crystal & symmetry & system & method & calculated occupied-unoccupied gap [eV] \\
\hline
Bi$_2$SbSe$_3$ & P$\bar{3}$m1, trigonal & Vac$_\text{Bi}$ (q = 0) center (site 1 of 2), cell size N$_{atoms}$ = 36 & r²SCAN+D4 & 0.000 \\